First-principles data

When Al7Cu [Fmmm, no. 69] is calculated with r²SCAN, the computed Eg is 0.00 eV. We ran r²SCAN on YCuOTe [P4/nmm] and found that its E_form is -2.05 eV atom⁻¹. We ran HSE on YMoN3 [Ama2] (+0.75% biaxial strain in the (010) plane) and found that its computed direct band gap is 2.255 eV. When Ga2Pd2Sc [P-3m1, no. 164] is calculated with r²SCAN, the computed Eg is 0.00 eV. We ran HSE on HfIn3Ti6V2 [Cmmm, no. 65] and found that its computed Eg is 0.00 eV. We ran GGA-PBEsol on GaInNa2S4 [I-4, no. 82] and found that its effective mass of electrons is 0.27 m_0. When 1T-HfS2 [P-3m1] is calculated with rev-vdW-DF2, the V/N is 22.0 A^3/atom. When AsPSnZn [R3m, no. 160] is calculated with rSCAN (remark: doubtful: the gap is so narrow that the bands may be inverted), the harmonic average of the effective mass of holes over crystal directions is 0.112 m_0.